Formula  Symmetry  System  Functional  Result
cubic AlTaO4  F-43m  -  GGA-PBEsol  minimum optical phonon frequency ω_min at the Γ point (imaginary modes negative) 47.14 1/cm
tetragonal Cu3ZnGa2  P4/mmm  on the lattice of Ir3ZnGa2  PET-OMat-S (machine-learned potential)  minimum optical phonon frequency ω_min at the Γ point (imaginary modes negative) 58.91 1/cm
CsRbH4N2  Pm  on the lattice of CsKH4N2  r2SCAN meta-GGA  minimum optical phonon frequency ω_min at the Γ point (imaginary modes negative) 23.24 1/cm; average high-frequency dielectric constant 2.683; zero-frequency electronic refractive index (directional average) 1.638
tetragonal La5Ag  P4/mmm  +2% biaxial strain in the (110) plane  HSE12s  minimum optical phonon frequency ω_min at the Γ point (imaginary modes negative) 39.43 1/cm
monoclinic Ba2CdGa2O6  C2/m  -  MACE-MPA-0 (machine-learned potential)  minimum optical phonon frequency ω_min at the Γ point (imaginary modes negative) -49.95 1/cm
BaSr2SnO  P4/mmm  -  MACE-MPA-0 (machine-learned potential)  minimum optical phonon frequency ω_min at the Γ point (imaginary modes negative) 55.00 1/cm
tetragonal BeLi2Br4  I-42m  -  r2SCAN meta-GGA  minimum optical phonon frequency ω_min at the Γ point (imaginary modes negative) 47.66 1/cm; average high-frequency dielectric constant 2.758; zero-frequency electronic refractive index (directional average) 1.661; birefringence Δn (n_e − n_o) 0.008
tetragonal Hg2GeTe4  I-4  +2.25% shear strain between [001] and [100]  GGA-PBEsol  minimum optical phonon frequency ω_min at the Γ point (imaginary modes negative) 33.77 1/cm
monoclinic ordered Cd0.25Zn0.5Hg0.25Se0.25Te0.75  Cm  +2% biaxial strain in the (001) plane  GGA-PBEsol  minimum optical phonon frequency ω_min at the Γ point (imaginary modes negative) 26.51 1/cm
tetragonal Ca3GaN3  P4/mmm  -  r2SCAN meta-GGA  minimum optical phonon frequency ω_min at the Γ point (imaginary modes negative) 117.8 1/cm
rhombohedral TaPdS2  R-3m  -  PET-OMat-S (machine-learned potential)  minimum optical phonon frequency ω_min at the Γ point (imaginary modes negative) 64.79 1/cm
tetragonal Y2NBi  P4/nmm  +2% biaxial strain in the (110) plane  r2SCAN meta-GGA  minimum optical phonon frequency ω_min at the Γ point (imaginary modes negative) 47.46 1/cm
monoclinic Sc4GeSe2Te  P2/m  -  r2SCAN meta-GGA  minimum optical phonon frequency ω_min at the Γ point (imaginary modes negative) 84.63 1/cm
cubic RbNa2As  Fm-3m  -  vdW-DF3-opt1  minimum optical phonon frequency ω_min at the Γ point (imaginary modes negative) 84.17 1/cm
tetragonal YGaV2O8  I-4  -  GGA-PBEsol  minimum optical phonon frequency ω_min at the Γ point (imaginary modes negative) -61.31 1/cm; average high-frequency dielectric constant 6.013; zero-frequency electronic refractive index (directional average) 2.452; birefringence Δn (n_e − n_o) -0.191
Ru3Ni2  Cmmm  -  r2SCAN meta-GGA  minimum optical phonon frequency ω_min at the Γ point (imaginary modes negative) 99.75 1/cm
tetragonal NaLiTeO4  I-4  +2.4% uniaxial strain along [110], other dimensions held  B3LYP  minimum optical phonon frequency ω_min at the Γ point (imaginary modes negative) 141.5 1/cm
tetragonal PbO  I4/m  +2.4% shear strain between [100] and [001]  r2SCAN+rVV10  minimum optical phonon frequency ω_min at the Γ point (imaginary modes negative) 21.51 1/cm
Ge5Si  P-3m1  -  r2SCAN meta-GGA  minimum optical phonon frequency ω_min at the Γ point (imaginary modes negative) 43.73 1/cm; direction-averaged lattice contribution to the thermal conductivity at room temperature 43.57 W m⁻¹ K⁻¹; phonon thermal conductivity κ_ph in the plane normal to c at room temperature 51.00 W m⁻¹ K⁻¹; mean κ_lat of the monoisotopic crystal at room temperature 50.24 W m⁻¹ K⁻¹
orthorhombic ordered Sn0.125Ge0.125Si0.75  Pmm2  at 2 GPa  HSE06 hybrid DFT  minimum optical phonon frequency ω_min at the Γ point (imaginary modes negative) 76.24 1/cm
A15 V3Sn  Pm-3n  -0.5% biaxial strain in the (001) plane  CHGNet 0.3.0 (machine-learned potential)  minimum optical phonon frequency ω_min at the Γ point (imaginary modes negative) 82.40 1/cm
Cs2GeCl5I  I4mm  +0.75% biaxial strain in the (110) plane  r2SCAN meta-GGA  minimum optical phonon frequency ω_min at the Γ point (imaginary modes negative) 35.74 1/cm; average high-frequency dielectric constant 3.015; zero-frequency electronic refractive index (directional average) 1.736
Cu3Zn2Al  Cmmm  -  r2SCAN meta-GGA  minimum optical phonon frequency ω_min at the Γ point (imaginary modes negative) 28.70 1/cm
trigonal B4P3Sb  P3m1  +0.5% uniaxial strain along [1-100]  r2SCAN meta-GGA  minimum optical phonon frequency ω_min at the Γ point (imaginary modes negative) 110.5 1/cm
tetragonal Na2HgSiS4  I-42m  -  vdW-DF3-opt2  minimum optical phonon frequency ω_min at the Γ point (imaginary modes negative) 40.83 1/cm
LuSbO4  I41/a  -  vdW-DF2  minimum optical phonon frequency ω_min at the Γ point (imaginary modes negative) 80.41 1/cm
tetragonal Ca3AlN3  P4/mmm  -  SG4  minimum optical phonon frequency ω_min at the Γ point (imaginary modes negative) 118.1 1/cm
ZnSn3O4  Pmm2  -  r2SCAN+rVV10  minimum optical phonon frequency ω_min at the Γ point (imaginary modes negative) 71.83 1/cm
trigonal ordered In0.25Al0.75As  P3m1  -  GGA-PBEsol  minimum optical phonon frequency ω_min at the Γ point (imaginary modes negative) 41.93 1/cm; direction-averaged lattice contribution to the thermal conductivity at room temperature 19.89 W m⁻¹ K⁻¹; phonon thermal conductivity κ_ph in the plane normal to c at room temperature 24.24 W m⁻¹ K⁻¹; c-axis lattice thermal conductivity at room temperature 11.19 W m⁻¹ K⁻¹; mean κ_lat of the monoisotopic crystal at room temperature 19.90 W m⁻¹ K⁻¹
cubic ordered HfAuIn0.25Ga0.75  P-43m  at 1 GPa  r2SCAN meta-GGA  minimum optical phonon frequency ω_min at the Γ point (imaginary modes negative) 83.29 1/cm
cubic NaLuRuH6  F-43m  -  AM05  minimum optical phonon frequency ω_min at the Γ point (imaginary modes negative) 144.8 1/cm
orthorhombic Cu6SnWSe4S4  Imm2  -  PET-MAD-S 1.6 (machine-learned potential)  minimum optical phonon frequency ω_min at the Γ point (imaginary modes negative) 51.82 1/cm